Q: What does rMS-RPBEl give for Rb2VCl2Br4 (space group I4/mmm, tetragonal) (parallel spin alignment)?
A: The maximum site-projected spin moment is 1.062 μ_B.

Task: estimate the r2SCAN+rVV10 result for BaCaMnO4 (space group I4mm) (+1.5% uniaxial strain along [001]).
Answer: maximum site-projected spin moment 2.545 μ_B

Task: estimate the HSE06 result for Rb2AgRuF6 (space group Fm-3m).
Answer: maximum site-projected spin moment 0.868 μ_B

Task: estimate the HSE06 result for Ag2CoSiTe4 (space group I-4) (remark: not the ground state).
Answer: maximum site-projected spin moment 2.516 μ_B

Task: estimate the HSE06 result for FeNiSe4 (space group P21/c, monoclinic).
Answer: maximum site-projected spin moment 1.453 μ_B

Task: estimate the PBEsol result for ErZr2Ga4 (space group I4/mmm, tetragonal).
Answer: maximum site-projected spin moment 2.540 μ_B

Q: What does LDA+U give for CuSiF6 (space group P-31c, trigonal)?
A: The maximum site-projected spin moment is 0.745 μ_B.

Task: estimate the GAM result for Ba2LaCoO6 (space group Fm-3m, cubic) (+2% (001) biaxial strain).
Answer: maximum site-projected spin moment 1.581 μ_B

Task: estimate the TASK result for GdNbO4 (space group C2/c).
Answer: maximum site-projected spin moment 6.749 μ_B

Q: What does r2SCAN give for Li2MnCl4 (space group I-42m, tetragonal) (under biaxial strain of +2.4% in the (001) plane, other dimensions fixed)?
A: The maximum site-projected spin moment is 4.286 μ_B.

Q: What does LDA+U give for BiCrCl6 (space group C2, monoclinic) (parallel spin alignment)?
A: The maximum site-projected spin moment is 2.891 μ_B.

Q: What does HSE06 give for MnCr2SnSe6 (space group R3, rhombohedral)?
A: The maximum site-projected spin moment is 4.517 μ_B.

Task: estimate the r2SCAN result for VF4 (space group P21/c, monoclinic) (collinear AFM, moments changing sign from one (001) plane to the next).
Answer: maximum site-projected spin moment 0.967 μ_B

Task: estimate the HSE06 result for Mg3MnO4 (space group Pmmm, orthorhombic) (-0.8% (010) biaxial strain).
Answer: maximum site-projected spin moment 4.354 μ_B

Task: estimate the PBEsol result for CsUAuTe3 (space group Cmcm, orthorhombic) (remark: doubtful: the result may have an error that comes from the set-up or the analysis).
Answer: maximum site-projected spin moment 2.037 μ_B

Task: estimate the r2SCAN+SOC result for Ba2CoB2O6 (space group R-3m, rhombohedral).
Answer: maximum site-projected spin moment 2.681 μ_B and largest absolute orbital contribution to an atom's magnetic moment 0.470 μ_B

Q: What does HSE06 give for CrBrI2 (space group Cmcm, orthorhombic) (remark: not the ground state)?
A: The maximum site-projected spin moment is 3.135 μ_B.

Q: What does PBEsol+SOC give for NpOSe (space group P4/nmm)?
A: The maximum site-projected spin moment is 2.800 μ_B and the largest absolute orbital contribution to an atom's magnetic moment is 2.419 μ_B.

Task: estimate the LDA result for MnRhAsO (space group Pmmn, orthorhombic) (magnetic ordering: 90° spiral).
Answer: maximum site-projected spin moment 2.856 μ_B

Experimentally, FeGaO3 (Pc2_1n, Pna21) has an ordered moment of 3.9 μB (for Fe, Fe1 site).
Q: What does r2SCAN give for FeGaO3 (space group P63/mmc, hexagonal)?
A: The maximum site-projected spin moment is 4.169 μ_B and the median energy of optical excitations is 5.253 eV.

Q: What does HSE12s give for Ba3MnSb2O6 (space group P-3m1, trigonal)?
A: The maximum site-projected spin moment is 4.568 μ_B.

Task: estimate the r2SCAN result for CrBO4 (space group I-4, tetragonal).
Answer: maximum site-projected spin moment 1.053 μ_B and median energy of optical excitations 4.593 eV

Q: What does LDA give for CdMnSe2 (space group Cm, monoclinic)?
A: The maximum site-projected spin moment is 4.103 μ_B.

Q: What does LC-ωPBE give for wolframite-type MnMoO4?
A: The maximum site-projected spin moment is 4.543 μ_B.